Calculated properties

gaseous AlF(OH), name: fluoro(hydroxo)aluminium / binary-encounter-Bethe (BEB) theory on Hartree-Fock orbitals with an ωB97M-V threshold (remark: not checked against measurements) / total electron-impact ionization cross section at 10 eV 0.161 Å² / total electron-impact ionization cross section at 12 eV 0.411 Å² / total electron-impact ionization cross section at 15 eV 0.772 Å² / total electron-impact ionization cross section at 20 eV 1.70 Å² / total electron-impact ionization cross section at 30 eV 3.32 Å² / total electron-impact ionization cross section at 50 eV 4.75 Å²
gaseous SeMe(vinyl), name: methyl(vinyl)selenium / binary-encounter-Bethe (BEB) theory on Hartree-Fock orbitals with an ωB97M-V threshold (remark: not checked against measurements) / total electron-impact ionization cross section at 10 eV 0.527 Å² / total electron-impact ionization cross section at 12 eV 1.14 Å² / total electron-impact ionization cross section at 15 eV 2.60 Å² / total electron-impact ionization cross section at 20 eV 5.17 Å² / total electron-impact ionization cross section at 30 eV 8.81 Å² / total electron-impact ionization cross section at 50 eV 11.6 Å²
gaseous Se(NEtMe)(OH), name: (ethylmethylamido)(hydroxo)selenium / binary-encounter-Bethe (BEB) theory on Hartree-Fock orbitals with an ωB97M-V threshold (remark: not checked against measurements) / total electron-impact ionization cross section at 10 eV 0.342 Å² / total electron-impact ionization cross section at 12 eV 0.977 Å² / total electron-impact ionization cross section at 15 eV 2.27 Å² / total electron-impact ionization cross section at 20 eV 5.46 Å² / total electron-impact ionization cross section at 30 eV 10.4 Å² / total electron-impact ionization cross section at 50 eV 14.6 Å²
gaseous HfEtCl3, name: trichloro(ethyl)hafnium / binary-encounter-Bethe (BEB) theory on Hartree-Fock orbitals with an ωB97M-V threshold (remark: not checked against measurements; Hartree-Fock's electronic state may differ from DFT's) / total electron-impact ionization cross section at 10 eV 0.00452 Å² / total electron-impact ionization cross section at 12 eV 0.272 Å² / total electron-impact ionization cross section at 15 eV 1.74 Å² / total electron-impact ionization cross section at 20 eV 6.23 Å² / total electron-impact ionization cross section at 30 eV 12.2 Å² / total electron-impact ionization cross section at 50 eV 17.0 Å²
gaseous SiEtF2, name: ethyldifluorosilicon / binary-encounter-Bethe (BEB) theory on Hartree-Fock orbitals with an ωB97M-V threshold (remark: not checked against measurements) / total electron-impact ionization cross section at 10 eV 0.155 Å² / total electron-impact ionization cross section at 12 eV 0.363 Å² / total electron-impact ionization cross section at 15 eV 0.843 Å² / total electron-impact ionization cross section at 20 eV 2.44 Å² / total electron-impact ionization cross section at 30 eV 5.57 Å² / total electron-impact ionization cross section at 50 eV 8.52 Å²
gaseous Be(OH), name: hydroxoberyllium / binary-encounter-Bethe (BEB) theory on Hartree-Fock orbitals with an ωB97M-V threshold (remark: not checked against measurements) / total electron-impact ionization cross section at 10 eV 0.294 Å² / total electron-impact ionization cross section at 12 eV 0.600 Å² / total electron-impact ionization cross section at 15 eV 1.04 Å² / total electron-impact ionization cross section at 20 eV 1.84 Å² / total electron-impact ionization cross section at 30 eV 2.91 Å² / total electron-impact ionization cross section at 50 eV 3.68 Å²
gaseous Rh(hfac), name: (hexafluoroacetylacetonato)rhodium / binary-encounter-Bethe (BEB) theory on Hartree-Fock orbitals with an ωB97M-V threshold (remark: not checked against measurements; Hartree-Fock's electronic state may differ from DFT's; a ground state's spin is unsure) / total electron-impact ionization cross section at 10 eV 0.0956 Å² / total electron-impact ionization cross section at 12 eV 0.484 Å² / total electron-impact ionization cross section at 15 eV 1.56 Å² / total electron-impact ionization cross section at 20 eV 4.07 Å² / total electron-impact ionization cross section at 30 eV 9.98 Å² / total electron-impact ionization cross section at 50 eV 16.6 Å²
gaseous P(NCO)3, name: tris(isocyanato)phosphine / binary-encounter-Bethe (BEB) theory on Hartree-Fock orbitals with an ωB97M-V threshold (remark: not checked against measurements) / total electron-impact ionization cross section at 10 eV 0.0251 Å² / total electron-impact ionization cross section at 12 eV 0.292 Å² / total electron-impact ionization cross section at 15 eV 1.08 Å² / total electron-impact ionization cross section at 20 eV 3.11 Å² / total electron-impact ionization cross section at 30 eV 7.53 Å² / total electron-impact ionization cross section at 50 eV 12.0 Å²
gaseous Zn(OMe), name: methoxozinc / binary-encounter-Bethe (BEB) theory on Hartree-Fock orbitals with an ωB97M-V threshold (remark: not checked against measurements) / total electron-impact ionization cross section at 10 eV 0.196 Å² / total electron-impact ionization cross section at 12 eV 0.590 Å² / total electron-impact ionization cross section at 15 eV 1.35 Å² / total electron-impact ionization cross section at 20 eV 2.79 Å² / total electron-impact ionization cross section at 30 eV 4.93 Å² / total electron-impact ionization cross section at 50 eV 6.86 Å²
gaseous SiF2(SH), name: difluoro(sulfanyl)silicon / binary-encounter-Bethe (BEB) theory on Hartree-Fock orbitals with an ωB97M-V threshold (remark: not checked against measurements) / total electron-impact ionization cross section at 10 eV 0.0899 Å² / total electron-impact ionization cross section at 12 eV 0.371 Å² / total electron-impact ionization cross section at 15 eV 1.07 Å² / total electron-impact ionization cross section at 20 eV 2.48 Å² / total electron-impact ionization cross section at 30 eV 4.98 Å² / total electron-impact ionization cross section at 50 eV 7.19 Å²
gaseous Si(allyl)H3, name: (allyl)silane / binary-encounter-Bethe (BEB) theory on Hartree-Fock orbitals with an ωB97M-V threshold (remark: not checked against measurements) / total electron-impact ionization cross section at 10 eV 0.104 Å² / total electron-impact ionization cross section at 12 eV 0.450 Å² / total electron-impact ionization cross section at 15 eV 1.56 Å² / total electron-impact ionization cross section at 20 eV 4.17 Å² / total electron-impact ionization cross section at 30 eV 8.06 Å² / total electron-impact ionization cross section at 50 eV 11.0 Å²
gaseous CFI2, name: fluorodiiodomethyl radical / binary-encounter-Bethe (BEB) theory on Hartree-Fock orbitals with an ωB97M-V threshold (remark: not checked against measurements) / total electron-impact ionization cross section at 10 eV 0.223 Å² / total electron-impact ionization cross section at 12 eV 1.16 Å² / total electron-impact ionization cross section at 15 eV 3.24 Å² / total electron-impact ionization cross section at 20 eV 6.08 Å² / total electron-impact ionization cross section at 30 eV 9.60 Å² / total electron-impact ionization cross section at 50 eV 12.0 Å²